Calculated properties

When an isolated pair of neutral He and Re atoms (lowest electronic state found, relative to the separate atoms) is calculated with scalar-relativistic CCSD(T) (remark: not checked against measurements; lacks spin-orbit coupling, which matters here), the interaction energy at a separation of 2 Å is 0.982 eV, the interaction energy at a separation of 2.2 Å is 0.628 eV, the interaction energy at a separation of 2.4 Å is 0.392 eV, the interaction energy at a separation of 2.6 Å is 0.237 eV, the interaction energy at a separation of 2.8 Å is 0.138 eV and the interaction energy at a separation of 3 Å is 0.077 eV.
We ran scalar-relativistic PBE0 on an isolated pair of neutral S and Tc atoms (lowest electronic state found, relative to the separate atoms) (remark: not checked against measurements) and found that its interaction energy at a separation of 0.25 Å is 7497.4 eV, its interaction energy at a separation of 0.3 Å is 4932.6 eV, its interaction energy at a separation of 0.35 Å is 3436.6 eV, its interaction energy at a separation of 0.4 Å is 2430.3 eV, its interaction energy at a separation of 0.45 Å is 1730.2 eV and its interaction energy at a separation of 0.5 Å is 1265.0 eV.
We ran scalar-relativistic ωB97M-V on a two-atom system of uncharged Rb and W in free space (lowest-lying state found, measured from the free-atom dissociation limit) (remark: not checked against measurements) and found that its interaction energy at a separation of 0.8 Å is 574.0 eV, its interaction energy at a separation of 0.9 Å is 357.7 eV and its interaction energy at a separation of 1 Å is 227.6 eV.
We ran scalar-relativistic ωB97M-V on a two-atom system of uncharged Se and Kr in free space (lowest-lying state found, measured from the free-atom dissociation limit) (remark: not checked against measurements) and found that its interaction energy at a separation of 0.7 Å is 618.4 eV, its interaction energy at a separation of 0.8 Å is 372.6 eV, its interaction energy at a separation of 0.9 Å is 238.3 eV, its interaction energy at a separation of 1 Å is 157.9 eV, its interaction energy at a separation of 1.1 Å is 106.1 eV and its interaction energy at a separation of 1.2 Å is 71.39 eV.
When a two-atom system of uncharged V and In in free space (lowest-lying state found, measured from the free-atom dissociation limit) is calculated with scalar-relativistic PBE0 (remark: not checked against measurements), the interaction energy at a separation of 1.2 Å is 67.73 eV, the interaction energy at a separation of 1.3 Å is 45.19 eV, the interaction energy at a separation of 1.4 Å is 30.20 eV, the interaction energy at a separation of 1.5 Å is 20.28 eV, the interaction energy at a separation of 1.6 Å is 13.62 eV and the interaction energy at a separation of 1.8 Å is 5.549 eV.
We ran scalar-relativistic Hartree-Fock on a two-atom system of uncharged Al and Ba in free space (lowest-lying state found, measured from the free-atom dissociation limit) (remark: not checked against measurements) and found that its interaction energy at a separation of 0.25 Å is 7667.3 eV, its interaction energy at a separation of 0.3 Å is 5113.2 eV, its interaction energy at a separation of 0.35 Å is 3515.2 eV, its interaction energy at a separation of 0.4 Å is 2472.2 eV, its interaction energy at a separation of 0.45 Å is 1793.8 eV and its interaction energy at a separation of 0.5 Å is 1341.5 eV.
When a two-atom system of uncharged H and Co in free space (lowest-lying state found, measured from the free-atom dissociation limit) is calculated with scalar-relativistic PBE0 (remark: not checked against measurements), the interaction energy at a separation of 0.05 Å is 5398.7 eV, the interaction energy at a separation of 0.07 Å is 3412.7 eV, the interaction energy at a separation of 0.1 Å is 2018.2 eV, the interaction energy at a separation of 0.125 Å is 1422.9 eV, the interaction energy at a separation of 0.15 Å is 1054.1 eV and the interaction energy at a separation of 0.2 Å is 628.1 eV.
We ran scalar-relativistic PBE0 on a two-atom system of uncharged B and F in free space (lowest-lying state found, measured from the free-atom dissociation limit) (remark: not checked against measurements) and found that its interaction energy at a separation of 0.6 Å is 69.17 eV, its interaction energy at a separation of 0.7 Å is 31.27 eV, its interaction energy at a separation of 0.8 Å is 11.17 eV, its interaction energy at a separation of 0.9 Å is 0.738 eV, its interaction energy at a separation of 1 Å is -4.455 eV and its interaction energy at a separation of 1.1 Å is -6.822 eV.